Calculated properties

Crystal & Case & Theory & Remark & Quadrupole coupling C_Q of ¹⁷O [MHz] \\
\hline
a-InGaZnO₄ & O atom (bonded to 1 In, 1 Ga and 1 Zn; 3.49 Å from the defect) at an O vacancy (charge +2; the missing O was bonded to 3 In; nearest metals In at 2.1 Å, In at 2.2 Å, In at 2.2 Å, Zn at 3.0 Å and In at 3.2 Å) & HSE06 on r2SCAN geometries & such values missed their lab check; a learned potential made the glass & 5.36 \\